DFT results

We ran WC on Li2InSbSe4 (space group I-4m2) (remark: doubtful: it includes the strain energy of another functional's geometry) and found that its ΔH_mix relative to LiInSe2 (I41/amd) and LiSbSe2 (I41/amd) is 1.273 meV/atom.